With GGA-PBEsol, we obtain for a neutral vacant Ta site (VTa) in intermetallic TaW2Mo (#71) (36-atom supercell) an average DOS within approximately ±0.4 eV of the Fermi level of 0.544 states/eV per atom.